Computed values

HSE06 ΔSCF on r²SCAN geometries gives an In atom (neighbours O at 2.08, 2.12, 2.14, 2.18, 2.38 and 2.49 Å; nearest metal Ga at 3.06 Å; 2.59 Å from the defect) at interstitial H (charge +1; as a hydroxyl; nearest metals Zn at 2.6 Å, In at 2.6 Å, In at 2.6 Å, Zn at 3.0 Å and Ga at 3.0 Å) in a-InGaZnO (In:Ga:Zn = 2:1:1) (remark: not checked against measurements; a learned potential made the glass; without the cell's charged background, about 0.2 eV higher per unit of positive charge) a core-electron binding energy shift ΔCEBE of In 3d from the In mean in the defect-free film of -0.02 eV.
HSE06 ΔSCF on r²SCAN geometries gives an In atom (with a share of the trapped electrons; neighbours O at 2.08, 2.14, 2.19 and 2.21 Å; nearest metal In at 2.93 Å; 2.53 Å from the defect) at interstitial H (charge -1; as a hydroxyl; nearest metals Ga at 2.3 Å, In at 2.5 Å, In at 2.7 Å, In at 2.7 Å and In at 2.9 Å) in amorphous In-Ga-O with In:Ga = 1:1 (remark: not checked against measurements; a learned potential made the glass; metals trap two of the electrons, and in HSE06 such forms are almost never as stable as charge +1; without the cell's charged background, about 0.2 eV higher per unit of positive charge) a core-electron binding energy shift ΔCEBE of In 3d from the In mean in the defect-free film of -0.50 eV.
HSE06 ΔSCF on r²SCAN geometries gives a metal with a share of the trapped electrons at an O vacancy (charge 0) in amorphous InGaZnO4 (remark: not checked against measurements; a learned potential made the glass; some sites may ionize in a larger cell; some sites include a lasting rearrangement of the glass) a mean shift in In 3d core-electron binding energy (ΔCEBE) across the 8 sites whose first coordination shell is 5 O, measured from the In average in the defect-free film of -0.46 eV, an average Zn 2p chemical shift at 23 zinc sites from the mean zinc binding energy in the defect-free film of -0.05 eV, a lowest Zn 2p binding energy shift among 23 Zn sites with respect to the Zn average in the defect-free film of -0.89 eV, a Zn 2p chemical shift with respect to the average Zn 2p binding energy in the defect-free film, highest of 23 sites where that atom is zinc of 0.65 eV, a 1σ spread of the Zn 2p core-level binding-energy shift over 23 sites where that atom is Zn of 0.38 eV and a mean shift in Zn 2p core-electron binding energy (ΔCEBE) across the 3 sites whose first coordination shell is 2 O, measured from the Zn average in the defect-free film of 0.23 eV.
HSE06 ΔSCF on r²SCAN geometries gives an In atom (with a share of the trapped electrons; neighbours O at 2.06, 2.07, 2.19 and 2.23 Å; nearest metal In at 2.99 Å; 3.21 Å from the defect) at interstitial H (charge -1; as a hydroxyl; nearest metals In at 2.6 Å, In at 2.7 Å, In at 2.7 Å, In at 3.2 Å and In at 3.2 Å) in amorphous In2O3 (remark: not checked against measurements; a learned potential made the glass; it may ionize in a larger cell; metals trap two of the electrons, and in HSE06 such forms are almost never as stable as charge +1; includes a lasting rearrangement of the glass; without the cell's charged background, about 0.2 eV higher per unit of positive charge) a core-electron binding energy shift ΔCEBE of In 3d from the In mean in the defect-free film of -0.62 eV.
PBEsol ΔSCF on r²SCAN geometries predicts that Ga incorporated on the P sublattice in InP (charge -2, atom: In with 1 Ga at 2.50 Å and 3 P at 2.60 Å, 2.5 Å from the defect) (remark: such values missed their lab check, which had only other elements; one k-point can split like atoms by about 0.3 eV) has a ΔE_B(In 3d) relative to the perfect crystal of -1.07 eV.
LAK ΔSCF on r²SCAN geometries gives an In atom (neighbours O at 2.12, 2.15, 2.16 and 2.26 Å; H at 1.77 Å; nearest metal Ga at 2.99 Å; 1.77 Å from the defect) at interstitial H (charge -1; as H on metal; nearest metals In at 1.8 Å, Ga at 1.9 Å, Ga at 3.2 Å, In at 3.3 Å and Ga at 3.7 Å) in amorphous In-Ga-O with In:Ga = 1:2 (remark: not checked against measurements; a learned potential made the glass; usually not the lowest form at this charge; without the cell's charged background, about 0.2 eV higher per unit of positive charge) a core-electron binding energy shift ΔCEBE of In 3d from the In mean in the defect-free film of -0.40 eV.
HSE06 ΔSCF on r²SCAN geometries predicts that an In atom (neighbours O at 2.05, 2.06 and 2.21 Å; H at 1.73 Å; nearest metal Ga at 3.05 Å; 1.73 Å from the defect) at interstitial H (charge -1; as H on metal; nearest metals In at 1.7 Å, Zn at 1.9 Å, Ga at 2.3 Å, Ga at 2.9 Å and In at 3.3 Å) in a-InGaZnO (In:Ga:Zn = 1:3:2) (remark: not checked against measurements; a learned potential made the glass; usually not the lowest form at this charge; without the cell's charged background, about 0.2 eV higher per unit of positive charge) has a core-electron binding energy shift ΔCEBE of In 3d from the In mean in the defect-free film of 0.24 eV.
LAK ΔSCF on r²SCAN geometries gives an In atom (with a share of the trapped electrons; neighbours O at 2.05, 2.14, 2.15 and 2.37 Å; nearest metal In at 2.82 Å; 5.1 Å from the defect) at interstitial H (charge -1; as a hydroxyl; nearest metals Zn at 2.3 Å, In at 2.4 Å, In at 2.7 Å, In at 2.8 Å and In at 3.0 Å) in a-InGaZnO (In:Ga:Zn = 3:1:2) (remark: not checked against measurements; a learned potential made the glass; metals trap two of the electrons, and in HSE06 such forms are almost never as stable as charge +1; includes a lasting rearrangement of the glass; without the cell's charged background, about 0.2 eV higher per unit of positive charge) a core-electron binding energy shift ΔCEBE of In 3d from the In mean in the defect-free film of -0.38 eV.
r²SCAN ΔSCF gives an In atom (with a share of the trapped electrons; neighbours O at 2.15, 2.15, 2.22 and 2.30 Å; nearest metal In at 2.98 Å; 1.91 Å from the defect) at an O vacancy (charge 0; the missing O was bonded to 4 In; nearest metals In at 1.7 Å, In at 1.9 Å, In at 2.4 Å, In at 2.7 Å and In at 3.5 Å) in a-InGaZnO (In:Ga:Zn = 4:1:1) (remark: not checked against measurements; a learned potential made the glass) a core-electron binding energy shift ΔCEBE of In 3d from the In mean in the defect-free film of -0.24 eV.
HSE06 ΔSCF on r²SCAN geometries gives an In atom (with a share of the trapped electrons; neighbours O at 2.10, 2.18, 2.21 and 2.22 Å; nearest metal Ga at 2.91 Å; 4.66 Å from the defect) at interstitial H (charge -1; as a hydroxyl; nearest metals Ga at 2.4 Å, Zn at 2.5 Å, Ga at 2.8 Å, Ga at 2.9 Å and In at 3.0 Å) in a-InGaZnO (In:Ga:Zn = 4:2:3) (remark: not checked against measurements; a learned potential made the glass; it may ionize in a larger cell; metals trap two of the electrons, and in HSE06 such forms are almost never as stable as charge +1; includes a lasting rearrangement of the glass; without the cell's charged background, about 0.2 eV higher per unit of positive charge) a core-electron binding energy shift ΔCEBE of In 3d from the In mean in the defect-free film of -0.67 eV.
LAK ΔSCF on r²SCAN geometries gives an In atom (with a share of the trapped electrons; neighbours O at 2.13, 2.18, 2.22 and 2.25 Å; nearest metal Ga at 2.86 Å; 1.76 Å from the defect) at an O vacancy (charge 0; the missing O was bonded to 1 In, 1 Ga and 1 Zn; nearest metals Ga at 1.4 Å, In at 1.8 Å, Zn at 2.4 Å, Zn at 3.2 Å and Zn at 3.3 Å) in amorphous In-Ga-Zn oxide (In:Ga:Zn = 1:1:2) (remark: not checked against measurements; a learned potential made the glass) a core-electron binding energy shift ΔCEBE of In 3d from the In mean in the defect-free film of -0.10 eV.
LAK ΔSCF on r²SCAN geometries gives the nearest metal to an H on metal at interstitial H (charge -1) in amorphous In-Ga-Zn oxide (In:Ga:Zn = 5:1:6) (remark: not checked against measurements; a learned potential made the glass; without the cell's charged background, about 0.2 eV higher per unit of positive charge; some sites include a lasting rearrangement of the glass; most sites probably have a lower form) an average In 3d chemical shift at 6 indium sites from the mean indium binding energy in the defect-free film of -0.11 eV, a lowest In 3d binding energy shift among 6 In sites with respect to the In average in the defect-free film of -0.54 eV, an In 3d chemical shift with respect to the average In 3d binding energy in the defect-free film, highest of 6 sites where that atom is indium of 0.17 eV, an average Zn 2p chemical shift at 9 zinc sites from the mean zinc binding energy in the defect-free film of 0.04 eV, a lowest Zn 2p binding energy shift among 9 Zn sites with respect to the Zn average in the defect-free film of -0.21 eV and a Zn 2p chemical shift with respect to the average Zn 2p binding energy in the defect-free film, highest of 9 sites where that atom is zinc of 0.21 eV.